DFT results

At the LDA on r²SCAN geometries level, slip by 1/3[-1100] on (0001) in SiC (space group P63mc) (4H polytype, in the glide set, with 2×10²⁰ free electrons per cm³) (remark: not checked against measurements) shows an unstable stacking fault energy γ_usf with relaxation only normal to the slip plane of 3079 mJ/m² and a generalised stacking fault energy at complete slip, with relaxation restricted to the normal direction of 1.7 mJ/m².